Simulation summary

| formula | space group | case | functional | remark | result |
|---|---|---|---|---|---|
| InGa3P3Sb | P3m1, #156 | - | HISS+SOC | doubtful: the gap is so narrow that the bands may be inverted | direction-averaged hole mass mh (harmonic mean) 0.186 m₀ |
| AgZnCdAlS4 | I-4 | - | DFT (PBEsol) | - | direction-averaged hole mass mh (harmonic mean) 0.526 m₀; polycrystalline shear modulus in the Voigt-Reuss-Hill approximation 23.24 GPa; Young's modulus (Voigt–Reuss–Hill average) 62.95 GPa; ω_max(Γ) of the simulation cell 425.6 cm^-1; mixing energy relative to AgZn2AlS4 and AgCd2AlS4 in the I-42m structure -1.959 meV atom⁻¹; polycrystalline Poisson's ratio ν (Hill average) 0.354 |
| LiScI4 | C2/m, #12 | freestanding sheet, number of layers: 1 | rVV10 | doubtful | direction-averaged hole mass mh (harmonic mean) 0.701 m₀ |
| Li4Ba2As3P | Amm2, #38 | - | DFT (r2SCAN) | - | direction-averaged hole mass mh (harmonic mean) 0.418 m₀; polycrystalline shear modulus in the Voigt-Reuss-Hill approximation 37.35 GPa; Young's modulus (Voigt–Reuss–Hill average) 86.58 GPa; ω_max(Γ) of the simulation cell 386.9 cm^-1; mixing energy relative to Li2BaAs2 and Li2BaP2 in the I4/mmm structure 4.398 meV atom⁻¹; polycrystalline Poisson's ratio ν (Hill average) 0.159 |